compound & symmetry & method & mean hole mass [mₑ] \\
\hline
Cs2TiI6 & Fm-3m & r2SCAN+rVV10, averaged at 300 K & 1.09 \\